Calculated properties

When Li3InMn4Sn4 (I4mm) is calculated with HSE06, the electronic density of states near the Fermi level (within about 0.4 eV) is 0.284 states/eV per atom, the spin polarization near the Fermi level is 28.29 % and the maximum site-projected spin moment is 4.444 Bohr magnetons.

We ran LDA on La3Tl2Al (C2/m) and found that its electronic density of states near the Fermi level (within about 0.4 eV) is 0.791 states/eV per atom.

We ran optB86b-vdW on Ti3Ta2NbMn3Ru3 (Cmm2) and found that its electronic density of states near the Fermi level (within about 0.4 eV) is 0.354 states/eV per atom.

We ran SCAN+rVV10 on SbAsP2 (Cm) and found that its electronic density of states near the Fermi level (within about 0.4 eV) is 0.133 states/eV per atom.

We ran vdW-DF2 on Cu2MnGeSe4 (I-42m) and found that its electronic density of states near the Fermi level (within about 0.4 eV) is 0.443 states/eV per atom, its spin polarization near the Fermi level is 20.50 % and its maximum site-projected spin moment is 3.961 Bohr magnetons.

When Hf3N (P6322) is calculated with HSE06, the electronic density of states near the Fermi level (within about 0.4 eV) is 0.277 states/eV per atom.

We ran PBEsol on TiMoGeC3 (P3m1) (-0.8% biaxial strain in the (0001) plane) and found that its electronic density of states near the Fermi level (within about 0.4 eV) is 0.187 states/eV per atom, its elastic strain energy is 1.795 meV atom⁻¹ and its average in-plane stress (tensile positive) is -2.872 GPa.

We ran r²SCAN on ScInTe2 (C2/m) and found that its electronic density of states near the Fermi level (within about 0.4 eV) is 0.331 states/eV per atom.

When Pd6Cu2AgZn3 (P-1) is calculated with LDA, the electronic density of states near the Fermi level (within about 0.4 eV) is 0.453 states/eV per atom.

When Y4FeRuNi2 (I4/mmm) is calculated with PBEsol+SOC, the electronic density of states near the Fermi level (within about 0.4 eV) is 0.738 states/eV per atom.

We ran optB88-vdW on W2Ti2Te5Se3 (Pm) and found that its electronic density of states near the Fermi level (within about 0.4 eV) is 0.433 states/eV per atom.

We ran LAK on W2V2SSe7 (P3m1) and found that its electronic density of states near the Fermi level (within about 0.4 eV) is 0.192 states/eV per atom, its spin polarization near the Fermi level is -18.42 % and its maximum site-projected spin moment is 1.118 Bohr magnetons.

We ran PBEsol on HfMoSn2S8 (C2/m) (at p = 0.5 GPa) and found that its electronic density of states near the Fermi level (within about 0.4 eV) is 0.447 states/eV per atom.

When LaRh2NiB (P4/mmm) is calculated with HSE06, the electronic density of states near the Fermi level (within about 0.4 eV) is 0.161 states/eV per atom and the highest Γ-point phonon frequency of the simulation cell is 599.0 cm-1.

When BaGa3In (Fmm2) is calculated with HSE06, the electronic density of states near the Fermi level (within about 0.4 eV) is 0.248 states/eV per atom.

We ran HSEsol on TiNiGe (P-62m) and found that its electronic density of states near the Fermi level (within about 0.4 eV) is 0.369 states/eV per atom.

We ran vdW-DF2 on RhPt2Zn (C2/m) and found that its electronic density of states near the Fermi level (within about 0.4 eV) is 0.934 states/eV per atom.

When Hf2RuZn (P4/mmm) is calculated with OFR2, the electronic density of states near the Fermi level (within about 0.4 eV) is 0.434 states/eV per atom.

We ran BEEF-vdW on BaSr3Zn4In4 (Pm) and found that its electronic density of states near the Fermi level (within about 0.4 eV) is 0.573 states/eV per atom.

We ran r2SCAN+SOC on AgScAu2Si2 (Amm2) and found that its electronic density of states near the Fermi level (within about 0.4 eV) is 0.284 states/eV per atom.

We ran PBEsol on In5AlN3P3 (P3m1) and found that its electronic density of states near the Fermi level (within about 0.4 eV) is 0.068 states/eV per atom, its Hill shear modulus is 37.75 GPa, its polycrystalline Young's modulus (Hill) is 99.62 GPa, its single-crystal elastic constant C11 is 143.2 GPa, its single-crystal elastic constant C12 is 63.36 GPa and its single-crystal elastic constant C13 is 59.29 GPa.

We ran LDA on MnOs2Al3 (Cmmm) and found that its electronic density of states near the Fermi level (within about 0.4 eV) is 0.631 states/eV per atom and its maximum site-projected spin moment is 2.696 Bohr magnetons.

When In3Se2 (C2/m) is calculated with r2SCAN+SOC, the electronic density of states near the Fermi level (within about 0.4 eV) is 0.249 states/eV per atom.

We ran HSE06 on LuNi3Cu2 (P6/mmm) and found that its electronic density of states near the Fermi level (within about 0.4 eV) is 0.446 states/eV per atom and its highest Γ-point phonon frequency of the simulation cell is 329.9 cm-1.